amorphous SiO2 with 4.1 OH per nm², band of the Si-O stretch of OH bonded to Si (mixed with the motion of the slab's own bonds; the higher in wavenumber of 2 such; one mode per cell) at the reacting site before the step O-H* + O-Si(nPr)Cl2* → (O)2Si(nPr)Cl* + HCl (earlier: Si(nPr)Cl3 binds at O-H and loses Cl as HCl), 1.5 nm² cell / r²SCAN+rVV10 (remark: such values missed their lab check in r2SCAN+rVV10; one small patch, and a learned potential made the glass) / harmonic frequency 984 cm-1 / harmonic band position after H → D exchange 961 cm-1